Calculated properties

crystal & system & functional & remark & result \\
\hline
B on Si's site with added H near the interface of pseudomorphic Si0.75Ge0.25 on Si(001) & 7.5 Å into the Si from interface 1 & DFT-HSE06 & one site in one model; a metastable level; the passivant doesn't stay bonded at the defect; this method missed its lab check & ε(-1/-2) − E$_{VBM}$, Si$_{0.75}$Ge$_{0.25}$ 0.45 eV \\
interstitial H near the interface of SiO2 on relaxed Si0.75Ge0.25(001) & 8.6 Å into the Si0.75Ge0.25 from interface 1, bonded to 2 Si at charge +1, bonded to 1 Si at charge -1 & TASK & one site in one model; a metastable level in HSE06; the same calculation in HSE06 missed its lab check & ε(+1/0) − E$_{VBM}$, Si$_{0.75}$Ge$_{0.25}$ 0.57 eV \\